Calculations on barium metavanadate (BaV2O6) [Pnma] with DFT-r2SCAN yield a net moment of 0.00 μB/atom. With DFT-r2SCAN, we obtain for Cu4Ga [I4/m] a density of 8.96 g/cm³, a cohesive energy of 3.76 eV/atom and a states at Fermi level of 0.291 per eV per atom. With r²SCAN+rVV10, we obtain for the (010) facet of CdGaON [Pca21] a surface energy of 1.20 J/m2. With DFT-r2SCAN, we obtain for the (001) facet of GdZrP [I4/mmm] a surface energy of 1.03 J/m2. Calculations on Hf2Al [I4/mcm] with r²SCAN+rVV10 yield an energy of formation of -0.31 eV/atom. With a hydrogen-like model (on r²SCAN+rVV10's band mass), we obtain for Ga on Sn's site in Ag2CdSnSe2S2 [C2] (remark: a hydrogen-like estimate) a defect's acceptor level, above the valence-band top of 0.07 eV and a defect's deepest level, from the nearer band edge of 0.07 eV. Calculations on Na3MoCl6 [P-31c] with r²SCAN+rVV10 yield a density of 2.59 g/cm³, an energy above competing phases of 6 meV/atom and a cohesive energy of 3.52 eV/atom. Calculations on Ca3IrZn2 [Pnma] with DFT-PBEsol yield a density of 4.96 g/cm³, an energy above competing phases of 17 meV/atom and a states at Fermi level of 0.59 per eV per atom. Calculations on potassium tin tribromide (KSnBr3) [Pnma] with r²SCAN+rVV10 yield a calculated band gap of 2.94 eV. Calculations on the (310) surface of Ni7Ir3 [C2/m] with DFT-r2SCAN yield a surface energy of 2.39 J/m2. Calculations on the (310) surface of K2Mo3O10 [C2/c] with DFT-r2SCAN yield a surface energy of 0.30 J/m2. With r²SCAN+rVV10, we obtain for Sc4InTe6 [Cmcm] a density of 5.63 g/cm³, an energy above competing phases of 92 meV/atom, a cohesive energy of 4.36 eV/atom and a states at Fermi level of 0.34 per eV per atom.